{"formula": "clean β2(2×4) reconstruction of InAs(001)", "case": "neutral C atom on As's site, in-plane supercell area 2.96 nm²", "xc": "r2SCAN+rVV10", "remark": "this method missed its lab check; a carrier lies partly on the slab's underside; may include the trapping of the dopant's carrier", "segregation energy from the seventh atomic layer to the top atomic layer, negative if favourable [eV]": -0.06, "segregation energy from the seventh atomic layer to the third atomic layer (a fourfold site) (negative if favourable) [eV]": -0.28, "segregation energy from the seventh atomic layer to the third atomic layer (a threefold site next to one anion) (negative if favourable) [eV]": -0.06, "E_seg (layer 7 → layer 5), negative if favorable [eV]": -0.15}
{"formula": "clean β2(2×4) reconstruction of GaAs(001)", "case": "neutral O atom on As's site, in-plane supercell area 2.55 nm²", "xc": "rev-vdW-DF2//r2SCAN+rVV10", "remark": "r2SCAN+rVV10 missed its lab check; includes a rearrangement of the surface; the dopant has lost some of that site's bonds", "segregation energy from the seventh atomic layer to the top atomic layer, negative if favourable [eV]": -0.33, "segregation energy from the seventh atomic layer to the third atomic layer (a fourfold site) (negative if favourable) [eV]": -0.48, "segregation energy from the seventh atomic layer to the third atomic layer (a threefold site next to one anion) (negative if favourable) [eV]": -0.82, "E_seg (layer 7 → layer 5), negative if favorable [eV]": -0.29}